CoCaSb2, thin (101)-oriented layer, ~8 Å thick, indexed on the ordered crystal's axes, outermost Sb replaced by Sn by HSE06 hybrid DFT => calculated band gap 0.00 eV
CsHO (Pnma), (100) surface, 11.0 Å film by HISS+SOC => calculated smallest direct gap 4.610 eV
D019 Ir3Mo by HSE12s+SOC => density of states within about 0.4 eV of the Fermi level 0.519 states/eV per atom
PtNb2(101) surface (I4/mcm), 8.0 Å slab by HISS => calculated band gap 0.00 eV; vs measured: bulk PtNb2 (P42/mnm): band gap = 0 eV (a metal, no gap)